DFT results

A (10-10)-oriented surface of SnPbS2 (R-3m) (7.3 Å film) was studied in DFT (PBE), where its ionization potential equals 5.01 eV.

A free-standing 2D crystal of Sb3AsN4 was studied in SCAN (remark: doubtful), where its ionization potential equals 4.96 eV.

Within rev-vdW-DF2, a free-standing 2D crystal of ScGe2SbS5 (P3m1) (2 layers) (remark: doubtful) is found to have an ionization potential of 6.69 eV.

A (10-10)-oriented surface of FeMg2SrH8 (P-3m1) (7.8 Å film) was studied in DFT (PBEsol) (remark: doubtful), where its ionization potential equals 3.83 eV.

Within DFT-LDA, a (110)-oriented surface of zinc-blende SiC (10.8 Å film, hydrogen-capped) is found to have an ionization potential of 5.25 eV.

A sheet of AlBN2 was studied in HSE06@PBE, where its ionization potential equals 6.29 eV.

A sheet of 1T-HfS2 (P-3m1) (2 layers) was studied in DFT-LDA, where its ionization potential equals 6.50 eV.

The (001) surface of MgZnO2 (I41/amd) (6.5 Å film) was studied in DFT-LDA, where its ionization potential equals 4.96 eV.

The (001) surface of MgC2 (I4/mmm) (11.3 Å film) was studied in DFT (PBE), where its ionization potential equals 6.77 eV.

A (001)-oriented surface of wolframite-type TaInO4 (5.2 Å film) was studied in DFT (PBEsol), where its ionization potential equals 6.94 eV.

Within HSE06@PBE, a free-standing 2D crystal of ZrSeS2 (Pm) (2 layers) (remark: doubtful) is found to have an ionization potential of 6.16 eV.

Within HSE06@PBE, the (11-20) surface of RbLiO (P63/mmc) (3.4 Å film) is found to have an ionization potential of 2.87 eV.